Computed values

Calculations on CdZnSn2O6 in R3 (-1.5% uniaxial strain along [11-20]) with DFT (LDA) yield an energy relative to the unstrained cell of 1.617 meV/atom and a uniaxial stress, positive in tension of -2.861 GPa.
With MACE-MPA-0 (machine-learned potential), we obtain for LaYAl2O6 in R32 (+1.2% biaxial strain in the (0001) plane) an energy relative to the unstrained cell of 4.236 meV/atom and a mean in-plane stress, positive in tension of 5.163 GPa.